DFT-r2SCAN run on monoclinic Ba₂SrAg₃O₆ in #12 finished: density of states within about 0.4 eV of the Fermi level = 0.164 states/eV per atom, shear modulus (Hill average) = 50.91 GPa, Young's modulus (Hill average) = 130.1 GPa, energy of mixing from SrAgO2 and BaAgO2 in the P4/mmm structure = 6.299 meV/atom, Poisson's ratio (Hill average) = 0.278, longitudinal speed of sound in a polycrystal = 4.963 km/s
DD-r2SCANH run on orthorhombic AgC₄N₃ in #46 finished: calculated widest gap near the Fermi level = 6.016 eV, calculated gap between filled and empty levels = 6.016 eV